AgFe(CO3)(SeO3) in R3 | r2SCAN+U+rVV10 | computed Eg 2.01 eV
rhombohedral Mn2Co5Ir13 in R3m | r2SCAN | shear modulus 163 GPa | Young's modulus (Y) 412 GPa
tetragonal Zn4AlAsS4 in I-4 | r2SCAN | atomic volume 20.3 Å3/atom
cubic HfNi3 in Pm-3m | r2SCAN | net spin moment 0.00 μB/atom